{"compound": "Ca2Si3O8", "space_group": "C2/m", "system": "+0.5% biaxial strain in the (001) plane", "method": "r2SCAN", "50th-percentile optical transition energy [eV]": 13.12, "E_strain [meV per atom]": 0.288, "average in-plane stress (tensile positive) [GPa]": 1.204}
{"compound": "ScRuC2", "space_group": "P4/nmm, no. 129", "method": "HSE06", "V/N [Å³/atom]": 11.5}
{"compound": "Hf3Ge2", "space_group": "P4/mbm", "system": "-3.6% biaxial strain in the (001) plane", "method": "optB88-vdW", "V/N [Å³/atom]": 18.3}
{"compound": "Mn5CoPd3Pt", "space_group": "P4mm, no. 99", "method": "MACE-MPA-0 (machine-learned potential)", "E_form [eV per atom]": -0.21}
{"compound": "Ca2CrAs3", "space_group": "P-1, no. 2", "method": "MACE-MPA-0 (machine-learned potential)", "Hill-averaged shear modulus GH [GPa]": 14.29, "isotropic Young's modulus in the Voigt–Reuss–Hill (VRH) scheme [GPa]": 37.63, "Poisson's ratio (Voigt–Reuss–Hill average)": 0.317, "polycrystalline longitudinal elastic wave velocity vl [km s⁻¹]": 3.534, "S-wave velocity of the polycrystalline material [km s⁻¹]": 1.829, "Debye temperature derived from elastic moduli [K]": 213.9}
{"compound": "HfWO4", "space_group": "I41md, no. 109", "system": "on the lattice of IrWO4", "method": "PBEsol", "D(E) averaged from about 0.4 eV below to about 0.4 eV above EF [states/eV per atom]": 0.354}
{"compound": "In6PAs2Sb3", "space_group": "Cm, no. 8", "method": "HSE06", "V/N [Å³/atom]": 31.2}
{"compound": "Zn2SSe", "space_group": "Cm, no. 8", "system": "-1% uniaxial strain along [100]", "method": "PBEsol", "V/N [Å³/atom]": 20.7}
{"compound": "Ni2CuGa", "space_group": "P4/mmm, no. 123", "system": "on the lattice of Ni2CuSn", "method": "TPSS", "D(E) averaged from about 0.2 eV below to about 0.2 eV above EF [states/eV per atom]": 0.406, "highest spin moment of any atom [Bohr magnetons]": 0.000}
{"compound": "Hf2NiSi3", "space_group": "Fmmm, no. 69", "method": "vdW-DF2", "V/N [Å³/atom]": 16.4}
{"compound": "Ag2CuAl2", "space_group": "I4/mmm, no. 139", "method": "SevenNet-0 (machine-learned potential)", "E_form [eV per atom]": -0.06}
{"compound": "Sr3ZnBi2O9", "space_group": "P-3m1", "method": "r2SCAN", "mass per unit volume [g/cm^3]": 7.032, "average distance from each atom to its closest neighbor [Å]": 2.215, "unit-cell parameter a [Å]": 5.818, "lattice parameter c [Å]": 7.172, "⟨dNN⟩ (Zn site, 6-fold coordination) [Å]": 2.042}